1. Ag2HgGeTe2S2 (C2), Ag monovacancy (V_{Ag}): hybrid DFT (HSE06) trap level E_t − E_v (1-/0) 0.04 eV, trap depth E_c − E_t (1-/0) 0.82 eV
2. alpha-lead(II) oxide (P4/nmm), Bi-on-Pb substitution (Bi_{Pb}): hybrid DFT (HSE06) (remark: further charges may be stable) trap level E_t − E_v (0/1+) 1.94 eV, trap depth E_c − E_t (0/1+) 0.02 eV
3. cubic zinc indium sulfide, S monovacancy (V_{S}): r2SCAN with HSE06 band edges (remark: further charges may be stable) trap level E_t − E_v (0/2+) 1.82 eV, trap depth E_c − E_t (0/2+) 0.54 eV
4. 2H-tungsten diselenide, complex formed by a W monovacancy and a Cl-on-Se substitution (V_{W}–Cl_{Se}): DFT (r2SCAN) trap level E_t − E_v (1-/0) 0.35 eV, trap level E_t − E_v (2-/1-) 0.83 eV